compound & case & theory & remark & (+1/-1) transition level below the conduction band minimum (most stable site for each charge state, hydride only for charge -1) [eV] & EC − ε(+1/-1) with each charge state at its lowest-energy site [eV] \\
\hline
interstitial H in amorphous In-Hf-Zn oxide (In:Hf:Zn = 3:1:2) & 145-atom sample no. 4 & r2SCAN meta-GGA & a learned potential made the glass; not checked against measurements; the RPA puts such levels lower in energy & -0.65 & -0.56 \\